* lead(II) telluride, (11$\bar{2}$0) surface slab, t ≈ 11 Å, outermost Pb atoms replaced with Hg: optB86b-vdW conduction band minimum below the vacuum level 4.73 eV
* CaAs$_2$(010) surface (space group Pnma), 7.6-Å-thick slab: DFT-PBEsol conduction band minimum below the vacuum level 3.30 eV
* MgGa2SiN4 (space group I-42m), (100) surface, 11.4 Å film: DFT-r2SCAN conduction band minimum below the vacuum level 5.63 eV
* Rb$_2$PtH$_6$(110) surface (space group Fm$\bar{3}$m), 11.9-Å-thick slab: DFT-r2SCAN conduction band minimum below the vacuum level 1.42 eV
* CsCdAs, (100) surface slab, ca. 9 Å thick, in the ordered crystal's own setting: HISS conduction band minimum below the vacuum level 2.12 eV
* Ag$_2$GeS$_2$Te(100) surface (space group Imm2), 8.3-Å-thick slab: DFT-r2SCAN conduction band minimum below the vacuum level 4.34 eV
* YMoO$_3$(100) surface (space group Pnma), 8.8-Å-thick slab: DFT-r2SCAN (remark: not the ground state) conduction band minimum below the vacuum level 3.00 eV
* ordered Cd$_{0.2}$Zn$_{0.8}$Se$_{0.2}$Te$_{0.8}$(100) surface (space group Imm2), 6.4-Å-thick slab: r2SCAN+D3(BJ) conduction band minimum below the vacuum level 3.52 eV
* WMo2SSe5 (space group Cm), sheet, 1 layer: rev-vdW-DF2 (remark: doubtful) conduction band minimum below the vacuum level 4.10 eV
* orthorhombic-I HfO2 (space group Pbca), (010) surface, 15.0 Å film: DFT-PBEsol conduction band minimum below the vacuum level 3.32 eV [experiment: HfO2 (phase not stated): electron affinity 2.5 eV]
* Sb6S4Te5, sheet: DFT-HSE06 (remark: doubtful) conduction band minimum below the vacuum level 4.21 eV
* Sr2ZnO2I2 (space group I4/mmm), sheet, 2 layers: EV93 conduction band minimum below the vacuum level 2.95 eV
* antimony(III) selenide, tellurium at the selenium position (site 1 of 2) in a sheet, substituted fraction x = 1/18: DFT-PBEsol (remark: doubtful: the result may have an error that comes from the set-up or the analysis) conduction band minimum below the vacuum level 3.96 eV
* Li2O (space group P42/mnm), (001) surface, 9.2 Å film: rev-vdW-DF2 conduction band minimum below the vacuum level 2.09 eV
* ordered Ga$_{0.2}$Al$_{0.8}$As$_{0.4}$Sb$_{0.6}$(100) surface (space group I$\bar{4}$m2), 8.4-Å-thick slab: DFT-r2SCAN conduction band minimum below the vacuum level 4.05 eV
* Mg$_3$Zn$_3$S$_5$Se(010) surface (space group Cm), 5.9-Å-thick slab: DFT-HSE06 conduction band minimum below the vacuum level 2.92 eV
* SnGe$_5$S$_6$, freestanding sheet: PBE0@PBE (remark: doubtful) conduction band minimum below the vacuum level 2.75 eV
* Bi$_2$S$_2$Te (space group R$\bar{3}$m), freestanding sheet, layer count 3: optB86b-vdW conduction band minimum below the vacuum level 5.04 eV
* LiFeN(100) surface (space group Pmn2$_1$), 4.3-Å-thick slab: DFT-PBEsol (remark: doubtful) conduction band minimum below the vacuum level 3.42 eV
* BeHgZn3Te5(100) (space group #44), slab thickness = 6.4 Å: DFT-HSE06 conduction band minimum below the vacuum level 3.60 eV
* CsTlO$_2$(11$\bar{2}$0) surface (space group R$\bar{3}$m), 5.3-Å-thick slab: WC conduction band minimum below the vacuum level 2.71 eV
* LiLuSTe (space group P3m1), (11-20) surface, 8.2 Å film: r2SCAN+D3(BJ)+SOC conduction band minimum below the vacuum level 2.90 eV
* TiSn$_3$S$_2$Se$_6$ (space group Cm), freestanding sheet, layer count 1: r2SCAN+rVV10+SOC conduction band minimum below the vacuum level 5.88 eV
* Sr$_3$NBi(11$\bar{2}$0) surface (space group P6$_3$/mmc), 7.2-Å-thick slab: DFT-HSE06 conduction band minimum below the vacuum level 2.33 eV